{"compound": "beta-gallium oxide", "space_group": "C2/m, #12", "system": "S–Be complex (S_O–Be_Ga), charge 0, spin 1/2, on the Ga site with 4 O at a mean 1.84 Å and the O site with 3 Ga at a mean 1.91 Å, about Cs symmetry, nucleus: Be with 3 O at 1.61 to 1.62 Å and 1 S at 2.17 Å, part of the defect, 2.17 Å from the atom with the most spin", "method": "DD-PBE0 on HSE06 geometries", "remark": "this charge is never the stable one", "isotropic part of the beryllium-9 hyperfine coupling tensor [MHz]": 1.69, "⁹Be anisotropic hyperfine parameter b (A∥ = a + 2b) [MHz]": -0.65, "e²qQ/h (⁹Be) [MHz]": 1.42, "Voronoi atomic spin population ρ [electrons]": 0.006}
{"compound": "4H-silicon carbide", "space_group": "P63mc, #186", "system": "Be–As complex (Be_Si–As_Si), 4H polytype, charge 0, spin 1/2, on the hexagonal site of Si and the quasi-cubic site of Si, about C1 symmetry, nucleus: Be with 3 C at 1.81 to 1.84 Å, part of the defect, 2.26 Å from the atom with the most spin", "method": "DD-PBE0 on HSE06 geometries", "isotropic part of the beryllium-9 hyperfine coupling tensor [MHz]": 2.06, "⁹Be anisotropic hyperfine parameter b (A∥ = a + 2b) [MHz]": -1.46, "e²qQ/h (⁹Be) [MHz]": 1.59, "Voronoi atomic spin population ρ [electrons]": 0.057}